Computed values

compound & case & functional & minimum nonbonded H(ads)···Ru(surf) distance [Å] & maximum adsorption-induced Cl–H bond length change [Å] \\
\hline
HCl adsorbed on Ru(0001), with a full layer of H in fcc hollows & coverage 0.99 per nm², intact & r²SCAN+rVV10 & 3.08 & 0.009 \\